{"compound": "SrAl2O(BO3)2", "space_group": "P6322", "method": "r2SCAN", "magnetic moment [μB/atom]": 0.00}
{"compound": "CsSrH₃", "space_group": "Pm3̄m", "method": "r²SCAN+rVV10", "magnetic moment [μB/atom]": 0.00}